Computed values

[PBEsol ΔSCF on r2SCAN+rVV10 geometries] bare monoclinic ZrO2(-111), surface Zr atom (bonded to 6 O, and to N of the adsorbate; 1.3 Å below the adsorbate-free surface's top heavy atom) beside intact adsorbed SiH2(NEt2)2, coverage 0.75 per nm² (remark: its lab check passed, but had no case like this; less sure for a transition metal in a compound): core-level Zr 3d5/2 binding-energy shift (relative to the substrate's own line) = 0.12 eV
[RPBE on r2SCAN+rVV10 geometries] one Ca atom on a free-standing octahedral (1T) HfSe2 monolayer missing one Se atom from the upper face and a nearest Se atom from the lower face (remark: the same calculation in r2SCAN+rVV10 missed its lab check; the empty opening is metastable): binding energy (at its deepest site, against the free atom, positive if bound) = 2.40 eV, energy relative to an adatom on the pristine sheet (at its deepest site) = 0.35 eV
[PBEsol ΔSCF on r2SCAN+rVV10 geometries] fluorinated (-111) surface of monoclinic HfO2 with 18.3 F atoms per nm², surface Hf atom (bonded to 3 O and 4 F, and to F of the adsorbate; 2.0 Å below the adsorbate-free surface's top heavy atom) beside reacted SF4 (split into F3S (with no bond to the surface) and F (on Hf)), adsorbed at a surface density of 0.76 × 10¹⁴ per cm² (remark: its lab check passed, but had no case like this; the surface is metastable, as it has a lower form; other products may be lower; less sure for a transition metal in a compound): core-level Hf 4f7/2 binding-energy shift (relative to the substrate's own line) = 1.00 eV
[DFT-r2SCAN] ordered Hf0.5Zr0.5O2 in Pc, F–H defect pair (F_{O}–H_{i}), O site, CN = 1 Hf + 2 Zr, ⟨d⟩ = 2.11 Å, M = 1 μB (q = +1) and 0 μB (q = 0), metastable geometry for q = 0 (remark: one charge is never the lowest (negative U); the host also self-traps holes; such energies were too low in their lab check): vertical emission energy if radiative (hole capture at charge 0) = 3.14 eV
[ωB97M-V/SMD//B3LYP-D4] the second transition state in the aqueous cleavage of the Si-O bond of Si(OH)F2-OSiH3 (a cluster model of SiO2) by HF, no further explicit waters, etchant at 1 mol/L, associative path; at this point: H transfer: Si-O Wiberg bond order (bond to the leaving group) = 0.46, intrinsic atomic orbital charge on the central Si = 2.07 e, intrinsic atomic orbital charge on the leaving O = -0.95 e
[HSE06-D3(BJ)//r2SCAN+rVV10 with a CCSD(T) cluster correction] Si(110), with one H on each top Si atom, etch step Br2(g) → Br (held as an anion, near the surface but with no covalent bond to it) + Br (on a further Si and its neighbour Si), with the surface's Si-Si parted (the first reaction of Br2 near the Si-Si chain bond of (*Si)(*SiH)2SiBr), 1.25 nm² cell (remark: not checked against measurements): adsorption energy before reaction (negative if bound) = -0.34 eV, reaction energy (from the separated reactants to the product) = 0.42 eV
[LAK on r2SCAN geometries] gallium zinc oxide (amorphous, 5 Ga per 1 Zn), nearest metal to an H on metal at an O vacancy holding two H (charge 0) (remark: such values missed their lab check; a learned potential made the glass; some sites include a lasting rearrangement of the glass): size of the quadrupole coupling C_Q of ⁷¹Ga (mean over 16 sites where that is Ga) = 19.7 MHz, size of the quadrupole coupling C_Q of ⁷¹Ga (lowest of 16 sites where that is Ga) = 9.9 MHz, size of the quadrupole coupling C_Q of ⁷¹Ga (highest of 16 sites where that is Ga) = 28.7 MHz, scatter (1σ) of the size of the quadrupole coupling C_Q of ⁷¹Ga (over 16 sites where that is Ga) = 6.0 MHz, size of the quadrupole coupling C_Q of ⁷¹Ga (mean over the 6 sites where it's bonded to 3 O and 1 H) = 20.6 MHz, size of the quadrupole coupling C_Q of ⁷¹Ga (mean over the 3 sites where it's bonded to 3 O and 2 H) = 19.1 MHz
[HSE06 ΔSCF on r2SCAN geometries] indium gallium oxide (amorphous, 2 In per 1 Ga), O atom (neighbours Ga at 1.88 Å (which has 5 O), In at 2.03 Å (4 O), In at 2.28 Å (6 O), In at 2.31 Å (6 O); 3.87 Å from the defect) at an O vacancy (charge +2; the missing O was bonded to 2 In and 1 Ga; nearest metals Ga at 2.0 Å, In at 2.0 Å, In at 2.5 Å, In at 3.4 Å and In at 3.4 Å) (remark: not checked against measurements; a learned potential made the glass; without the cell's charged background, about 0.2 eV higher per unit of positive charge): core-level O 1s binding-energy shift (relative to its element's mean in the defect-free film) = 0.58 eV
[DFT-PBEsol] Si diffusion along the Σ3 (110) twist grain boundary in bcc W (remark: the same calculation in r2SCAN missed its lab check): migration barrier of the pair of substitutional Si and a vacancy on W sites (along [1-12]) = 1.81 eV, migration barrier of the pair of substitutional Si and a vacancy on W sites (along [1-1-1]) = 1.81 eV
[optB88-vdW//rev-vdW-DF2] NH3 adsorbed on Rh(211) precovered with 5.6 Cl per nm², 1.07 nm² cell (remark: the same calculation in rev-vdW-DF2 missed its lab check on clean surfaces): adsorption energy (negative if bound) = -1.44 eV, change in adsorption energy from the clean surface (positive if weaker) = -0.24 eV
[DFT-HSE06] wurtzite aluminum nitride in P63mc, N-site Sb (SbN), charge +1, spin 1/2, about C3v symmetry, nucleus: Al with 3 N at 1.86 to 1.87 Å and 1 Sb at 2.39 Å, 2.39 Å from the atom with the most spin, mean of 3 alike (remark: the isotropic part lacks core polarization): principal ²⁷Al hyperfine value (smallest in size) = -3.52 MHz, principal ²⁷Al hyperfine value (middle in size) = -9.06 MHz, principal ²⁷Al hyperfine value (largest in size) = -9.32 MHz
[DFT-r2SCAN] AlTiN2 in I41/amd, Cl at an interstitial site (Cl_{i}), Cl replaces N and the displaced N goes off-lattice (lowest-energy site), neighbours 3 Al/3 Ti/5 N: Bader charge of Cl = -1.04 e, Bader volume of Cl = 15.7 Å³
[PBE0-D3(BJ)/SMD//B3LYP-D4 with 12 explicit outer waters] [WOF4(OH)]⁻ + H⁺ + e⁻ ⇌ [WOF4(H2O)]⁻ couple in water (remark: the method's mean absolute error on like measurements is 0.19 V): standard reduction potential vs SHE = -0.15 V
[r2SCAN+rVV10] (101) surface of α-cristobalite SiO2 with 4.9 Q³ silanols/nm², band of the O-H stretch of hydrogen-bonded OH bonded to La and Si (the higher in wavenumber of 2 such; one mode per cell) at the reacting site before the step La-O-H* + Hf(NMe2)4 → La-O-Hf(NMe2)3* + HNMe2 (earlier: LaCp3 binds at O-H and loses Cp as CpH, then H2O replaces the grafted group's Cp with OH, releasing CpH (twice)), 1.6 nm² per periodic cell (remark: such values missed their lab check in r2SCAN+rVV10; other bonds also changed, which the equation doesn't show): harmonic wavenumber = 3297 cm-1, harmonic wavenumber with D in place of H = 2407 cm-1
[PW6B95-D3(BJ)//ωB97X-D3(BJ)] SiH2(CH3)2 + H2 → SiH3CH3 + CH4 (gas-phase protonolysis) (remark: the same calculation in ωB97M-V missed its lab check on activation energies): activation enthalpy at 298 K (from separated reactants, singlet path) = 293.8 kJ/mol
[DFT-HSE06] aluminum vacancy near the Al2O3/Al0.25Ga0.75N(0001) interface, 3.4 Å deep in Al0.25Ga0.75N from interface 1, the Ga-polar (0001) face of Al0.25Ga0.75N in contact with Al2O3, 4-fold N coordinated (remark: one site in one model): net spin moment (charge state 0) = 3 μB, shortest distance across the vacancy, N-N (charge state 0) = 3.46 Å, largest Hirshfeld spin of one atom, on N (charge state 0) = 0.77 μB
[harmonic transition-state theory on rev-vdW-DF2] adsorbed SiH3CH3 → adsorbed SiH2CH3 + adsorbed H on Co/Si-terminated CoSi(100) bearing 2.6 acac ligands per nm², 1.56 nm² cell, acac: acetylacetonate (remark: this method missed its lab check on clean surfaces' barriers; any barrier to entering the layer is left out): log10 of the reaction probability per collision from the gas (300 °C, if the layer doesn't block it) = -2.7
[a mean-field microkinetic model on rev-vdW-DF2 (worse than guessing on published processes)] thermal ALD of ZrSi2 on Si-terminated ZrSi2(021) (axes c < a < b) from Zr(CH3O)(MeCp)2(CH3), then SiH3CH3, doses: 10 Pa for 2 s then 100 Pa for 10 s, with 5 s purges (remark: this model missed its lab check; the model has no sink for the precursor's carbon, so any that stays limits growth; no growth of ZrSi2, with solid C favoured; that may be false, as this functional puts deposition too far uphill): net Si growth per cycle (100 °C) = 0.00 atoms/nm², net Zr growth per cycle (100 °C) = 0.00 atoms/nm², net Si growth per cycle (400 °C) = 0.00 atoms/nm², net Zr growth per cycle (400 °C) = 0.00 atoms/nm²
[r2SCAN ΔSCF on r2SCAN+rVV10 geometries] p(2×2)-O/Ir(111) (0.25 ML, fcc hollow), C atom (bonded to 2 H, N and C; one of 2 alike) of intact adsorbed HNEt2, adsorbed at a surface density of 0.98 × 10¹⁴ per cm² (remark: its lab check passed, but had no case like this): core-level C 1s binding energy (from the Fermi level, calibrated to one measured line) = 285.04 eV
[CCSD(T)//ωB97X-D3(BJ)] gaseous InCl(NEt2), name: chloro(diethylamido)indium (remark: not checked against measurements; an electronic state is unsure): anion vertical detachment energy = 3.14 eV
[r2SCAN + Kubo-Greenwood on PBEsol geometries] nickel monoaluminide in Pm-3m, germanium atoms randomly occupying aluminum lattice sites, Al-site fraction 12%, overall site fraction 6.1/100, no phonons, direction-averaged: residual resistivity = 3.5 μΩ cm, residual resistivity per defect concentration = 0.57 μΩ cm per % of sites
[TASK] oxygen interstitial close to the SiO2/Si3N4 interface, distance to interface 2 = 1.5 Å, in a-Si3N4, CN(Si) = 3 at q = +2, CN(Si) = 2 at q = -2 (remark: one site in one model; includes a wider rearrangement of the stack; the defect moves or rebonds away from this site; the same calculation in HSE06 missed its lab check): effective correlation energy U (charge +1) = 0.37 eV
[RPBE] intragranular diffusion of F in bulk Cu (remark: the same calculation in r2SCAN missed its lab check): migration barrier of the pair of substitutional F and a vacancy on Cu sites = 0.91 eV, migration barrier of the interstitial F = 0.16 eV
[rev-vdW-DF2] the reaction Co(iPr-dad)2* → Co(CH3CH(CH3)NCHCNCH(CH3)CH3)(iPr-dad)* + H* on Si-terminated CoSi2(111) precovered with 4.0 I per nm², 1.49 nm² cell, iPr-dad: 1,4-diisopropyl-1,4-diazabutadiene (remark: this method missed its lab check on clean surfaces' barriers): activation barrier from the adsorbed reactant = 1.06 eV, energy of the transition state relative to the gas-phase reactant = -0.25 eV, energy of the transition state less that on the clean surface, both relative to the gas = 0.46 eV